aluminium arsenite (AlAsO$_3$) [Pnma] | PBE0 | electronic permittivity 4.43 | lowest optical vibration at Γ 122 cm⁻¹ | highest vibration at Γ, with the longitudinal shift 829 cm⁻¹
Ga$_7$Cu$_2$Ir [P4/mnc] | DFT-r2SCAN | bulk modulus 116 GPa
CdAg$_2$GeTe$_4$ [I-4] | Boltzmann equation in r²SCAN+rVV10 | share of the lattice thermal conductivity that is tunnelling between modes at 300 K by the Boltzmann equation in r2SCAN 11.76 % | ratio of the best direction's lattice thermal conductivity to the worst's at 300 K by the Boltzmann equation in r2SCAN 1.07 | lattice thermal conductivity in its worst direction at 300 K by the Boltzmann equation in r2SCAN 0.80 W/(m K) | mean width of the phonons, as a share of their frequency, in r2SCAN with dispersion forces at 300 K 5.4 % | mean lattice thermal conductivity at 300 K by the Boltzmann equation in r2SCAN 0.83 W/(m K)
Zr4PbC3 [R-3m] | G0W0@r²SCAN | lifetime of electrons at 2 eV by G0W0 7.6 fs | inelastic mean free path of electrons at 2 eV by G0W0 3.1 nm | inelastic mean free path of electrons at 5 eV by G0W0 0.6 nm | lifetime of holes at 2 eV by G0W0 17.0 fs | inelastic mean free path of holes at 2 eV by G0W0 4.5 nm
Sc$_4$As$_3$Se [Cmmm] | DFT-r2SCAN | bulk modulus 92 GPa
InO [I4/mmm] | HSEsol | formation energy -1.4 eV/atom
4Hb-tantalum(IV) sulfide | r²SCAN+rVV10, with independent particles | film's extinction coefficient k at 365 nm 1.03 | film's refractive index n at 365 nm 2.81
NdCs$_2$P$_5$O$_{15}$ [Cc] | an optimally tuned hybrid (remark: 4f levels left out) | calculated band gap 9.4 eV
SrZn2O3 [Cmc21] | DFT-HSE06 | volume 14 Å³/atom
AlCdSbTe [R3m] | DFT-r2SCAN | lattice thermal conductivity along a at 300 K by the Boltzmann equation in r2SCAN 9.83 W/(m K) | lattice thermal conductivity along b at 300 K by the Boltzmann equation in r2SCAN 9.83 W/(m K) | lattice thermal conductivity along c at 300 K by the Boltzmann equation in r2SCAN 7.09 W/(m K) | free path beyond which half of the heat is carried at 300 K by the Boltzmann equation in r2SCAN 63.0 nm | mean lattice thermal conductivity with one isotope of each element at 300 K by the Boltzmann equation in r2SCAN 9.11 W/(m K) | share of the heat-carrying phonons' scattering that is by four-phonon collisions at 300 K by the Boltzmann equation in r2SCAN 19.4 %
Cd$_4$HgO$_5$ [I4/m] | DFT-r2SCAN | formation energy -1.1 eV/atom
magnesium heptaboride (MgB$_7$) [Imma] | DFT-r2SCAN | free path beyond which half of the heat is carried at 300 K by the Boltzmann equation in r2SCAN 24.7 nm | mean lattice thermal conductivity with one isotope of each element at 300 K by the Boltzmann equation in r2SCAN 13.90 W/(m K) | share of the heat-carrying phonons' scattering that is by four-phonon collisions at 300 K by the Boltzmann equation in r2SCAN 6.0 % | share of the lattice thermal conductivity in r2SCAN at 300 K that is left in grains of 50 nm 58 %